amorphous SiO₂ with 4.1 OH per 100 Å² of surface, inhibitor layer of trimethoxy(phenyl)silane (bound by SiPh(OMe)3 + H* → SiC8H11O2* + CH4O), in-plane cell area 1.45 nm² | ωB97M-V//r2SCAN+rVV10 (remark: r2SCAN+rVV10 missed its lab check on layers' densities and losses; one patch of a glass that a learned potential made; the slab has a lower form; this layer may not form) | saturation coverage (until sites run out or further molecules gain over 0.5 eV less than the first): 2.1 molecules per nm²